crystal & space group & system & method & remark & result \\
\hline
silver bismuthate (AgBiO₃) & R3̄ & r2SCAN structure & DFT-r2SCAN & its Fermi surface is small, so slight doping could change this greatly & G/A (ballistic) across (0001) 0.0436 ×10¹⁵ S/m²; G/A (ballistic) across (101̄0) 0.0386 ×10¹⁵ S/m²; G/A (ballistic) across (112̄0) 0.0386 ×10¹⁵ S/m²; G/A (ballistic) across (101̄1) 0.0398 ×10¹⁵ S/m² \\
elementary step CH₂CH* + * → CH₂* + CH* on Ni(111) & - & - & optB88-vdW//rev-vdW-DF2 & not checked against measurements & ΔE_r (each adsorbed species calculated separately) 0.06 eV \\
SiHI₂ on Si-terminated hexagonal MoSi₂(101̄1) & - & - & rev-vdW-DF2 & the surface itself rearranges; an adsorbate has partly split; some starts fell apart, so it may be short-lived & shortest Si-Si bond length at the adsorbate/surface interface 2.42 Å; nearest-neighbour Si_ads–Mo_surf distance 2.51 Å; nearest-neighbour I_ads–Si_surf distance 2.63 Å; nearest-neighbour I_ads–Mo_surf distance 2.92 Å; maximum I-Si bond length within the adsorbate 3.07 Å; length of the Si–H bond in the adsorbed state 1.51 Å \\
Ga vacancy with added 2 H near the interface of amorphous Al₂O₃ on amorphous InGa₃Zn₂O₈ & - & 2.2 Å into the amorphous InGa3Zn2O8 from interface 1 & DFT-r2SCAN & one site in one model; the defect moves or rebonds away from this site; not checked against measurements & binding energy of 2 H relative to free atoms (positive = bound), with the Fermi level at midgap of amorphous InGa₃Zn₂O₈ 8.76 eV; E_bind(2 H) referenced to free atoms, positive for binding, at E_F = E_C of a-InGa₃Zn₂O₈ 7.05 eV \\
wz-ZnO:Li,B with 25% Li and 25% B as percentages of all cation sites & - & stress-free, one quasi-random Zn24Li12B12O48 cell, single domain & r2SCAN+rVV10 & this method missed its lab check & piezoelectric coefficient d33 16.9 pm/V; piezoelectric coefficient d31 -7.8 pm/V; piezoelectric coefficient d15 -9.5 pm/V; effective piezoelectric coefficient d33,f of a clamped film along c 8.62 pm/V \\
formation of CH₃C(O)CHC(CH₂)O* and H* from acac* on the Cu(111) slab & - & acac: acetylacetonate & harmonic transition-state theory on optB88-vdW//rev-vdW-DF2 & the same calculation in rev-vdW-DF2 missed its lab check on barriers & log10(k_f/s⁻¹) at 200 °C -0.1; log10(k_f/s⁻¹) at 300 °C 2.0; log10(k_f/s⁻¹) at 400 °C 3.4; log10 k_b (s⁻¹ per site, unit coverages) at 300 °C 7.3 \\
Ir(C₂H₅)(CO)₃* → Ir(CO)₃* + C₂H₅* on Al/Ir-terminated IrAl(110) & - & - & harmonic transition-state theory on r2SCAN+rVV10//rev-vdW-DF2 & the same calculation in rev-vdW-DF2 missed its lab check on barriers & log10(k_f/s⁻¹) at 200 °C 0.7; log10(k_f/s⁻¹) at 300 °C 2.7; log10(k_f/s⁻¹) at 400 °C 4.1; log10 k_b (s⁻¹ per site, unit coverages) at 300 °C 1.4 \\
cyclo[CH(SiCl₂)CHCHCHCH]* → cyclo[CH(SiCl)CHCHCHCH]* + Cl* on Co/Si-terminated CoSi(100) & - & - & RPBE//rev-vdW-DF2 & - & forward activation barrier from the adsorbed reactant 0.38 eV \\
gas-phase reaction BiMe3 → BiMe2 + Me & - & - & r2SCAN-D4//PBE0-D3(BJ) & not checked against measurements & ΔH_diss(298 K) of the bond 195.4 kJ mol⁻¹ \\
half-Heusler MgPdSb & - & - & PBEsol + Boltzmann transport & the same calculation in r2SCAN missed its lab check & electron mean free path λ at 295 K, from the ρλ product and the phonon-limited resistivity 11.5 nm; current-weighted average mean free path of electrons at 295 K 12.1 nm \\
O(2×2)/Ru(0001) surface with hcp-site O at 1/4 ML coverage & - & Si atom (in C3H9Si; bonded to 3 C, and to O of the surface) of reacted SiMe3Cl (split into C3H9Si (on O) and Cl (on Ru)), coverage 0.99 per nm² & PBEsol ΔSCF on r2SCAN+rVV10 geometries & its lab check passed, but had no case like this; other products may be lower & Si 2p3/2 core-level binding energy (CLBE, Fermi-level reference, aligned to one measured peak) 100.38 eV \\
methyl-functionalized amorphous SiO₂ (model of SiOCH) with 2.8 Si-CH₃/nm² and 1.4 OH/nm² & - & tetrakis(dimethylamido)hafnium adsorbed on a full inhibitor layer of bis(dimethylamino)dimethylsilane (bound by SiMe2(NMe2)2 + H* → SiC4H12N* + C2H7N; 0.7 per nm²), 1.45 nm² cell & transition-state theory on rev-vdW-DF2//r2SCAN+rVV10 & not checked against measurements; one patch of a glass that a learned potential made; the slab may have a lower form; with estimated vibrations & lg(k_des/s⁻¹), molecular desorption, T = 150 °C 11.8 \\
reaction CN* → C* + N* on Si-terminated TiSi(210) (axes b < c < a) & - & - & harmonic transition-state theory on RPBE//rev-vdW-DF2 & - & log10(k_f/s⁻¹) at 200 °C -3.3; log10(k_f/s⁻¹) at 300 °C -0.4; log10(k_f/s⁻¹) at 400 °C 1.6 \\
single gas-phase pair of neutral Cl and Sc atoms & - & lowest electronic state found, spin-unrestricted & scalar-relativistic LDA & unlike r2SCAN's & excess of α over β electrons at an interatomic distance of 1 Å 2; excess of α over β electrons at an interatomic distance of 1.2 Å 0.00; excess of α over β electrons at an interatomic distance of 2 Å 0.00 \\
second transition structure in the reaction where HF cleaves the Si–N bond of Si(OH)₃–NHSi(OH)₃ (a molecular model of silicon nitride) in water & - & 3 further explicit waters, etchant at 1 mol/L, associative path; at this point: Si-N breaks & ωB97M-V/SMD//B3LYP-D4 & - & bond order (Wiberg) of the Si–N linkage to the departing fragment 0.20; intrinsic atomic orbital (IAO) charge on the Si center 1.94 e; IAO-derived partial atomic charge on the N being displaced -1.01 e \\
amorphous InGaZnO₄ quenched at 3 K/ps & - & O atom (neighbours Ga at 1.79 Å (which has 3 O), In at 2.14 Å (5 O), In at 2.25 Å (6 O); 1.99 Å from the defect) at an O vacancy (charge +2; the missing O was bonded to 1 In and 2 Ga; nearest metals Ga at 2.2 Å, In at 2.5 Å, Ga at 2.7 Å, Ga at 3.2 Å and In at 3.7 Å) & DFT-r2SCAN & such values missed their lab check; a learned potential made the glass; includes a lasting rearrangement of the glass & ¹⁷O quadrupolar coupling constant C_Q 5.85 MHz; quadrupole asymmetry parameter η 0.38 \\